First-principles data

- tetragonal (P42/nmc) Hf0.5Zr0.5O2 with Al on 6.25% of the cation sites and Ta on 6.25% of the cation sites, clamped to the polar phase's (001) plane at +2% biaxial strain, in its own lowest orientation, one quasi-random Hf14Zr14Al2Ta2O64 cell: r2SCAN+rVV10 (remark: this method missed its lab check; the tetragonal cell is distorted, and is tetragonal only on average) excess energy over the monoclinic thin film 71.0 meV per formula unit